Calculated properties

DFT (PBEsol) run on Co3Si (space group Pm-3m), no spin finished: lattice parameter a = 3.434 Å, density = 8.405 g cm⁻³, ⟨dNN⟩ = 2.428 Å
rVV10 run on W6TaHfS12Se4 (space group Imm2) finished: average DOS within approximately ±0.4 eV of the Fermi level = 0.203 states/eV per atom